Calculated properties

[DFT (PBEsol)] cubic nickel monoaluminide (NiAl) [Pm3̄m, No. 221], kink in a step parallel to the [11̄1] direction on the (110) facet, non-reconstructed vicinal (10 7 2̄), kinks 11.6 Å apart, terraces 8.5 Å wide, Al-poor kink (ΔN_Al = −0.5 vs. crystal plus terraces), averaged over Ni sites with CN = 12 (cutoff 2.98 Å): z − z_bulk (z along the outward normal of the vicinal surface) = 0.03 Å, average bond length change relative to bulk = 0.0 %, centre of the occupied d band (εd − EF) = -2.15 eV
[DD-PBE0 on HSE06 geometries] A-type lanthanum(III) oxide, Hf–Hf complex (Hf_La–Hf_La), charge +1, spin 1/2, about C1 symmetry, nucleus: Hf with 5 O at 2.02 to 2.12 Å, part of the defect and with the most spin (remark: this charge is never the stable one; the isotropic part lacks core polarization): A_iso(¹⁷⁷Hf) = 11.3 MHz, ¹⁷⁷Hf dipolar HFC A_dip (A∥ = A_iso + 2A_dip) = 5.38 MHz
[ωB97M-V/SMD//B3LYP-D4] aqueous-phase scission of the germanium–oxygen bond in GeH(SiH₃)₂-OH (a molecular model for SiGe) by H₃PO₄, with 3 extra explicit water molecules and 1 M etchant, via an associative route (remark: this method missed its lab check): Gibbs energy change ΔG for forming the prereaction complex from the separated reactants at 25 °C = 16.6 kJ/mol, first transition-state free energy with respect to infinitely separated reactants (germanium–oxygen bond formation and hydrogen transfer, 25 °C) = 40.9 kJ/mol, relative Gibbs energy of the intermediate adduct (25 °C, separated reactants taken as zero) = 7.1 kJ/mol, ΔG(separated reactants → product complex) at 25 °C = -1.4 kJ/mol
[RPBE on r²SCAN geometries] orthorhombic titanium monosilicide (TiSi) [Pnma, No. 62], Zr impurity, chemical potentials bounded by the elemental phases or spontaneous vacancy formation, competing compounds not considered (remark: the same calculation in r2SCAN missed its lab check): equilibrium activation energy for diffusion by the Ti vacancy mechanism, relative to its most stable site (Ti-rich limit) = 6.29 eV, equilibrium activation energy for diffusion by the Ti vacancy mechanism, relative to its most stable site (Si-rich limit) = 4.81 eV
[RPBE on r²SCAN+rVV10 geometries] polar o-phase (Pca21) Hf₀.₅Zr₀.₅O₂ (111) layer between two grounded Pt (111) contacts, 6 cation planes thick, ordered alloy, fcc Pt strained to fit the film, abrupt single-domain model, polarization counted from cubic fluorite, with 1/2 O added for each outermost cation at its top interface, polarized away from the top interface (remark: not checked against measurements; an electrode reconstructed; an electrode reconstructed in the reference capacitor): top-interface n-type SBH change from its stoichiometric value = 0.73 eV
[transition-state theory on rev-vdW-DF2//r²SCAN+rVV10] monoclinic HfO₂(1̄11) hydroxylated to 2.3 terminal OH/nm² and 2.3 bridging OH/nm², reaction O-H* + SiH(NMe2)3 → O-SiH(NMe2)2* + HNMe2 (first ligand exchange), simulation cell of area 1.31 nm² (remark: r2SCAN+rVV10 missed its lab check on barriers; a higher saddle may lie on the way): base-10 log of the elementary-step rate constant, in s⁻¹, from the adsorbed initial state at 100 °C = 6.0, base-10 log of the elementary-step rate constant, in s⁻¹, from the adsorbed initial state at 200 °C = 7.3, base-10 log of the elementary-step rate constant, in s⁻¹, from the adsorbed initial state at 300 °C = 8.1, base-10 log of the elementary-step rate constant, in s⁻¹, from the adsorbed initial state at 400 °C = 8.7
[HSE06-D3(BJ)//r²SCAN+rVV10 with a ωB97M-V cluster correction] (111)-oriented germanium in which every top surface atom carries one H atom, etch step (*Ge)SiHF2 + HF(g) + H2O(g) → *GeH + H2O(g) + SiHF3(g) (HF breaking the last Si-Ge back bond, with H2O as the proton's relay), in-plane cell area of 1.25 nm² (remark: r2SCAN+rVV10 missed its lab check on barriers; a lower path may exist; other bonds change too): barrier height ΔE‡ above the adsorbed pre-reaction complex = 1.19 eV, ΔE‡ measured from the separated reactants = 0.47 eV, reverse activation energy relative to the adsorbed products = 2.09 eV
[DFT (r2SCAN)] non-crystalline In–Ga–Zn oxide with [In]:[Ga]:[Zn] = 10:1:1, In atom (with a share of the trapped electrons; neighbours O at 2.14, 2.17, 2.19 and 2.32 Å; nearest metal Ga at 2.75 Å; 1.62 Å from the defect) at an O vacancy (charge 0; the missing O was bonded to 2 In and 1 Ga; nearest metals Ga at 1.5 Å, In at 1.6 Å, In at 2.3 Å, In at 3.2 Å and In at 3.5 Å) (remark: such values missed their lab check, which had only other elements; a learned potential made the glass): nuclear quadrupole interaction constant C_Q(¹¹⁵In) = -315 MHz, quadrupole asymmetry parameter η = 0.63
[DFT (r2SCAN)] magnesium atom replacing ruthenium at the Σ3 [11̄0](111) symmetric tilt grain boundary in RuAl of CsCl type, optimal segregation site, A = 0.62 nm² per solute atom: shortest Mg–Al interatomic distance involving the solute = 2.69 Å, shortest Mg–Ru interatomic distance involving the solute = 2.84 Å, Bader charge of the Mg solute = 1.58 e, V_Voronoi of the Mg solute = 14.6 Å3
[r²SCAN+rVV10 on rescaled r²SCAN geometries] orthorhombic molybdenum hemicarbide (Mo₂C) [Pbcn, No. 60], bound N–vacancy pair, with the vacancy on the C site,, N coordination: 6 Mo, incl. E_f(V_C) vs. elemental C, N source: NH₃, H₂ released (remark: not checked against measurements): dissolution energy neglecting zero-point vibrations = 0.46 eV, solution energy including r2SCAN zero-point energy = 0.03 eV
[hybrid DFT (HSE06)] zinc-blende InSb [F-43m], vanadium (V, which isn't a vacancy) on In's site, with the pure elements as reservoirs (remark: an unsure finite-size correction; a hybrid suits this metal reservoir poorly; not checked against measurements): midgap formation energy = 0.54 eV, equilibrium charge state for a mid-gap Fermi level = 0.00 e, energy of formation for net charge 0 with the electron chemical potential at the VBM = 0.54 eV
[ωB97X-D3(BJ)] the gas-phase protolysis TiH3Br + H2 → TiH4 + HBr: Ti–H internuclear separation for the new bond in the first-listed product = 1.69 Å, BO_Mayer(Ti–H) of the new bond in product 1 = 0.97, net atomic charge of Ti in the first product by Hirshfeld partitioning = 0.57 e, distance between the newly bonded H and Br atoms in the second product = 1.42 Å, Mayer bond order between the newly bonded H and Br atoms in the second product = 0.99